formula	symmetry	system	functional	remark	result
ordered Zr0.5Ti0.5O2	No. 12	(001)-oriented surface, 14.4 Å film	PBEsol	-	surface energy 1.29 J/m²
BaPt2Au3	No. 191	neutral missing Pt atom, 36-atom cell	PBEsol	-	density of states within about 0.4 eV of the Fermi level 0.416 states/eV per atom
CdSnSiO5	No. 15	neutral missing Si atom, 48-atom cell, from the pure elements	PET-OMat-S (machine-learned potential)	-	formation energy 11.89 eV
Cs2Ga2As2O	-	(110) film, about 8 Å thick (on the ordered crystal's own axes), with Tl for the outermost Cs	HISS	-	electron affinity 2.90 eV
cubic BaFeO3	-	-	LDA+U	-	density of states within about 0.4 eV of the Fermi level 0.473 states/eV per atom; spin polarisation near the Fermi level 18.60 %; largest spin moment on one atom 3.906 μB
Al3PAsSb	No. 156	substitutional Se impurity at the As site (site 1 of 2), 1 in 8	PBEsol	doubtful	substitution energy 0.16 eV
Fe3Co5	No. 166	neutral missing Fe atom (site 2 of 2), 32-atom cell	r²SCAN	-	mean outward shift of the defect site's first shell of neighbours -0.022 Å; largest shift of a host atom 0.036 Å
MgLaYAg	No. 99	(110)-oriented surface, 10.6 Å film	WC	-	calculated band gap 0.00 eV
Mo2SnS6	No. 156	neutral missing S atom (site 4 of 6), 36-atom cell, from the pure elements	HSE06	doubtful: it includes the strain energy of another functional's geometry	formation energy 3.51 eV
D022 TaPd3	I4/mmm	-	MS-PBEl	-	density of states within about 0.4 eV of the Fermi level 0.377 states/eV per atom
Pb3Sn2Se2Te3	No. 160	substitutional Cl impurity at the Se site (next to 6 Pb), 25% Cl	PBEsol	-	calculated gap between filled and empty levels 0.000 eV
Ca2CdO3	No. 71	(001)-oriented surface, 20.0 Å film	r2SCAN+D3(BJ)	-	electron affinity 1.54 eV